Crystal & Space group & System & Functional & Remark & Result \\
\hline
H at the Ir(111)/TaN(0001) coincidence interface with Ta-terminated WC-type TaN & - & 1 solute per 1.02 nm², 16:13 surface unit cell match, twist angle 13.9°, TaN strain 2.7% and 2.7% & r²SCAN & this method missed its lab check; an idealized interface, with no sites tried inside the TaN; the host has moments that may be an artifact; the conductor would break within itself first & Rice-Wang embrittlement energy per solute atom, signed negative for embrittlers and positive for cohesion enhancers, solute ending up on the TaN fracture surface -1.25 eV; ΔW$_{sep}$ (solute on the TaN fracture surface) -0.20 J m-2 \\
beta-Ga$_2$O$_3$ & - & Ta$_{\mathrm{i}}$ & r2SCAN with HSE06 band edges & a lower state may be missing; spin-orbit coupling matters here, and is left out; less sure for a partly filled d or f shell; an unsure finite-size correction; the host's gap may be too narrow & transition level (3+/5+) above E$_v$ 2.78 eV; transition level (3+/5+) below E$_c$ 1.41 eV \\
β-Si3N4 & P63/m & Fe on Si's site, charge -1, spin 5/2, about Cs symmetry, nucleus: N with 2 Si at 1.68 Å and 1 Fe at 1.90 Å, 1.9 Å from the atom with the most spin & r2SCAN on HSE06 geometries & in a test radical the isotropic part was over 25% off the all-electron value & ¹⁴N isotropic hyperfine coupling constant 6.46 MHz; axial part b of the ¹⁴N hyperfine interaction (A∥ = a$_{iso}$ + 2b) -1.02 MHz \\
adsorbate-free Mo(110) surface & - & ordered monolayer of the phosphonic acid C11H23O3P (R-PO(OH)2 → RPO3H* + ½ H2, R = undec-10-enyl), 4.09 molecules per square nanometre, with 2 in the computational cell & optB88-vdW on rev-vdW-DF2 geometries & not checked against measurements; noisy by about 0.05 eV & work function of the bare surface 4.86 eV \\
am-InGaZnO$_4$ & - & O atom (neighbours Ga at 1.90 Å (which has 5 O), Zn at 2.03 Å (5 O), In at 2.08 Å (4 O); 2.6 Å from the defect) at an O vacancy holding one H (charge +1; as H on metal; the missing O was bonded to 2 In, 1 Ga and 1 Zn; nearest metals In at 2.0 Å, Zn at 2.1 Å, Ga at 2.2 Å, In at 2.8 Å and Zn at 3.2 Å) & HSE06 on r2SCAN geometries & such values missed their lab check; a learned potential made the glass & ¹⁷O quadrupolar coupling constant C_Q 4.78 MHz; EFG asymmetry parameter η 0.63 \\
aqueous oxidation of the Si-Si bond of Si(SiH3)F2-SiH3 (a cluster model of silicon) by H2O2 with F⁻ & - & stepwise oxidation mechanism, with 3 additional explicit waters, etchant as a preformed complex at 1 M & PBE0-D3(BJ)/SMD//B3LYP-D4 & this method missed its lab check; the change with temperature is unreliable & log10 of the pseudo-first-order Eyring rate constant per bond in s⁻¹ at 80 °C and 1 mol/L preassociated etchant 7.6 \\
monoclinic HfO$_2$ & - & Fe$_{\mathrm{Hf}}$, +2 charge state, S = 3, near-C1 symmetry & PBEsol on HSE06 geometries & a lower, rearranged state exists; not a gapped ground state in this method & combined contribution of all iron atoms to the net spin magnetisation 3.21 electrons; combined contribution of all hafnium atoms to the net spin magnetisation -0.01 electrons; combined contribution of all oxygen atoms to the net spin magnetisation 2.80 electrons \\
amorphous In-Zn oxide (In:Zn = 1:3) & - & O atom (neighbours Zn at 1.93 Å (which has 4 O), Zn at 1.98 Å (4 O), Zn at 2.05 Å (5 O), In at 2.09 Å (6 O)), defect-free, quenched sample 1, 1 eV broadening, energy scale calibrated to ZnO's measured peak & r2SCAN with a full core hole & such values missed their lab check; a learned potential made the glass & O K-edge onset energy (σ = 0.25 Mb) 531.87 eV; spectral centroid E$_c$ of the oxygen K-edge absorption in the range 528 to 548 eV 538.73 eV; energy of the 1st of 3 peaks in the oxygen K-edge X-ray absorption spectrum 533.9 eV; O K-edge photoabsorption peak location (no. 2 of 3) 537.1 eV; oxygen K-edge NEXAFS peak position (3rd peak out of 3) 545.4 eV \\
Ru & P63/mmc & interstitial N, under 1 bar each of NH3 and H2, if no compound forms & r2SCAN+rVV10 on rescaled r2SCAN geometries & the same calculation in r2SCAN missed its lab check on heats of solution & log10 of the equilibrium concentration of dissolved N in atoms per host atom at 100 °C -31.1; log10 of the equilibrium concentration of dissolved N in atoms per host atom at 400 °C -16.7; log10 of the equilibrium concentration of dissolved N in atoms per host atom at 800 °C -9.8 \\
ε1-Cu$_3$Ge & - & orientation-averaged, single crystal, fully diffuse surfaces, a < b & r2SCAN + a Boltzmann size-effect model & not checked against measurements; its bulk resistivity comes from a calculation that missed its lab check & film resistivity ρ at t = 5 nm, T = 295 K 16.6 micro-ohm cm; film resistivity ρ at t = 10 nm, T = 295 K 12.3 micro-ohm cm; film resistivity ρ at t = 20 nm, T = 295 K 9.90 micro-ohm cm; film resistivity ρ at t = 50 nm, T = 295 K 8.46 micro-ohm cm \\
Ga-Nb co-doped m-ZrO$_2$ (P21/c), 12.5 cat% Ga and 12.5 cat% Nb & - & fully relaxed, single Zr$_{24}$Ga$_4$Nb$_4$O$_{64}$ SQS & r²SCAN & - & ⟨ε^S⟩, static relative permittivity 22.0; lowest principal static dielectric constant at constant strain 18.2; second-largest principal static permittivity at constant strain 22.7; highest principal static k value at fixed strain 25.2 \\
gas-phase dissociative electron attachment e⁻ + Ta(OEt) → Ta + OEt⁻ & - & - & CCSD(T)//ωB97X-D3(BJ) & not checked against measurements; includes a large, rough spin-orbit shift; spin-contaminated; an atom's spin-orbit lowering may be too small & thermochemical threshold at 0 K 2.80 eV \\
α-quartz SiO$_2$ & P3$_2$21 & B$_{\mathrm{Si}}$-S$_{\mathrm{O}}$ associate, charge 0, C1 symmetry, local vibrational mode: the 3rd highest of 4, in a phonon gap & r²SCAN & its lab check passed, but had no case like this & harm. freq. 940 1/cm; harmonic vibrational frequency with the defect's ¹¹B replaced by ¹⁰B 947 1/cm \\
the reaction Al(CH3CH(CH2)CH3)(hfac)* → Al(hfac)* + CH3CH(CH2)CH3* on Al-terminated θ-CuAl2(001) & - & hfac: hexafluoroacetylacetonate & harmonic transition-state theory on rev-vdW-DF2 & this method missed its lab check on barriers & log10 k$_{fwd}$ (s⁻¹) at 200 °C 0.4; log10 k$_{fwd}$ (s⁻¹) at 300 °C 2.6; log10 k$_{fwd}$ (s⁻¹) at 400 °C 4.2; log₁₀(k_−1/s⁻¹), reverse step, per site with θ = 1 for each reacting adsorbate, T = 300 °C 10.0 \\
an isolated pair of neutral Cl and Mo atoms & - & lowest electronic state found, relative to the separate atoms & scalar-relativistic r2SCAN & not checked against measurements & interaction potential at an internuclear distance of 0.25 Å 7759.5 eV; interaction potential at an internuclear distance of 0.3 Å 5108.0 eV; interaction potential at an internuclear distance of 0.35 Å 3561.6 eV; interaction potential at an internuclear distance of 0.4 Å 2510.8 eV; interaction potential at an internuclear distance of 0.45 Å 1786.6 eV; interaction potential at an internuclear distance of 0.5 Å 1308.4 eV \\
HF$_2$⁻ attack on a Si(OH)F$_2$-OSiH$_3$ cluster representing SiO$_2$ with Si–O bond rupture in aqueous medium & - & microsolvated by 2 extra waters, 1 mol/L etchant, associative route & LC-ωPBE-D3(BJ)/SMD//B3LYP-D4 & this method missed its lab check & ΔG‡(25 °C, largest rise from reactants or any earlier minimum) 38.0 kJ/mol; log10 of the Eyring rate constant per bond (s⁻¹) at 25 °C and 1 M etchant 6.1 \\
polar orthorhombic (Pca21) ZrO2 with Sc on 3.12% of the cation sites and Ta on 3.12% of the cation sites & - & stress-free, one quasi-random Zr30ScTaO64 cell, uniform polarization reversal with the polar and spacer layers swapping roles & r²SCAN & not checked against measurements; another path to the same state is lower & ΔE$_{sw}$ (switching barrier) 70.4 meV per formula unit \\
CH$_2$CH(ads) → CH$_2$(ads) + CH(ads) on δ-Ni$_2$Si(100) with Ni termination, axes b < a < c & - & - & harmonic transition-state theory on r2SCAN+rVV10//rev-vdW-DF2 & the same calculation in rev-vdW-DF2 missed its lab check on barriers & log10 k$_{fwd}$ (s⁻¹) at 200 °C 0.3; log10 k$_{fwd}$ (s⁻¹) at 300 °C 2.5; log10 k$_{fwd}$ (s⁻¹) at 400 °C 4.1; log₁₀(k_−1/s⁻¹), reverse step, per site with θ = 1 for each reacting adsorbate, T = 300 °C 8.6 \\
ion-pair production in the gas phase (e + PF$_2$Br → PF$_2$⁺ + Br⁻ + e) & - & - & r2SCAN-D4//ωB97X-D3(BJ) & not checked against measurements & thermochemical threshold at 0 K 8.72 eV \\
parallel bilayer of BN in Ab Ab stacking & - & biaxial strain of +4%, stacking sequence read from the bottom up, capital letters denote anions & optB86b-vdW & not checked against measurements; sensitive to the choice of valence shells & energy relative to Ab Bc stacking 32.11 meV per unit cell; van der Waals gap (distance between facing atomic planes) 3.585 Å \\
Ti(CH2)(CH3)Cp2 adsorbed on Si-terminated TiSi(210) (axes b < c < a) & - & - & rev-vdW-DF2 & this method missed its lab check & E$_{form}$ (ref. Ti(s), CH$_4$(g), H$_2$(g)) 10.16 eV \\
Cl$_2$ precursor or reactant on an unpassivated monoclinic ZrO$_2$($\bar{1}$11) surface & - & adsorbed without dissociation, 0.75/nm² & ωB97M-V//r2SCAN+rVV10 & not checked against measurements; at best metastable, as a reacted form is lower in r2SCAN+rVV10 & binding energy to the surface (negative if bound) -0.48 eV \\
hydrolytic cleavage of the Si-Si bond of Si(SiH$_3$)$_2$(OH)-SiH$_3$ in liquid water (cluster model for Si) & - & extra explicit H2O: 4, medium: pure water, mechanism: associative & ωB97M-V/C-PCM//B3LYP-D4 & this method missed its lab check & Gibbs energy change ΔG for forming the prereaction complex from the separated reactants at 25 °C 22.8 kJ/mol; free energy of activation from the separated reactants to the first transition state at 25 °C (Si–O bond formation with 2 hydrogen transfers) 106.4 kJ/mol; free energy of intermediate 1 (adduct) at 25 °C with respect to the separated reactants 102.6 kJ/mol; ΔG of the second intermediate vs. separated reactants (adduct, 25 °C) 103.3 kJ/mol; Gibbs energy of the third transition state relative to the separated reactants (Si-Si breaks and H transfer, 25 °C) 113.5 kJ/mol; ΔG(INT3) vs. separated reactants (bond broken, new group on the center, 25 °C) 105.2 kJ/mol \\
Ta & Im$\bar{3}$m & [110] compression with full transverse and shear relaxation & PBEsol & not checked against measurements & ideal compressive strength (first maximum of the true stress) 14.3 GPa; compressive strain (L$_0$ − L)/L$_0$ at the stress peak 11.2 % \\
two-atom system of uncharged Sb and Bi in free space & - & head-on impact, CM-frame energies, lowest electronic state obtained & scalar-relativistic Hartree-Fock & not checked against measurements; lacks spin-orbit coupling, which matters here & distance of closest approach at 1 eV 2.297 Å; distance of closest approach at 3 eV 2.136 Å; distance of closest approach at 10 eV 1.885 Å; distance of closest approach at 30 eV 1.619 Å; distance of closest approach at 100 eV 1.315 Å \\
O vacancy with added F near the interface of amorphous Al2O3 on β-Ga2O3(-201) & - & 1.1 Å from interface 1 on the amorphous Al$_2$O$_3$ side & r²SCAN & one site in one model; not checked against measurements & binding energy (positive if bound) relative to interstitial F 5.2 Å into the amorphous Al2O3 (Fermi level at the CBM of β-Ga2O3) 3.21 eV \\
CH3CH2NHCH3 adsorbed on Ir(111) & - & - & r2SCAN+rVV10//rev-vdW-DF2 & the same calculation in rev-vdW-DF2 missed its lab check & ΔE$_{ads}$ (negative for stable adsorption) -1.83 eV; E$_f$ [CH$_4$(g)/NH$_3$(g)/H$_2$(g) reference] 0.90 eV \\
Rh(211) (stepped surface) with Sb on one top-plane Rh site & - & - & RPBE on rescaled rev-vdW-DF2 geometries & the same calculation in rev-vdW-DF2 missed its lab check on pure metals & ΔE$_{sub}$ (Sb from SbH$_3$(g) − 3/2 H$_2$(g), Rh to Rh(s)) -3.47 eV; ΔE$_{seg}$ (this site minus the equivalent site at 4.5 Å depth) -2.27 eV \\
*MoI$_2$ + *H → *MoI + *HI over Mo/N-terminated β-phase Mo$_2$N(001) & - & - & RPBE//rev-vdW-DF2 & the program warned about an electronic state; probably too high; only an estimate, as no saddle converged & reaction barrier referenced to the separately adsorbed reactants 2.29 eV \\
gas-phase dissociation MoO(NMe2)⁺ → Mo(NMe2) + O⁺ & - & - & ωB97M-V//ωB97X-D3(BJ) & not checked against measurements & ΔE$_{diss}$(0 K) 13.23 eV \\
ionizing collision of an electron with a free SnCl$_3$Br molecule producing SnCl$_2$Br + Cl⁺ + 2e & - & - & ωB97M-V//ωB97X-D3(BJ) & not checked against measurements & thermochemical threshold at 0 K 16.52 eV \\
amorphous indium gallium zinc oxide with an atomic ratio of In:Ga:Zn = 1:4:1 & - & Ga atom (neighbours O at 1.83, 1.85 and 1.86 Å; H at 1.70 Å; nearest metal Ga at 2.99 Å; 1.7 Å from the defect) at an O vacancy holding one H (charge +1; as H on metal; the missing O was bonded to 1 In and 2 Ga; nearest metals Ga at 1.7 Å, Ga at 1.9 Å, In at 2.2 Å, Ga at 3.4 Å and In at 3.4 Å) & LAK ΔSCF on r2SCAN geometries & not checked against measurements; a learned potential made the glass; without the cell's charged background, about 0.2 eV higher per unit of positive charge & XPS chemical shift ΔE$_b$ of the Ga 2p level relative to its mean in the defect-free film 0.67 eV \\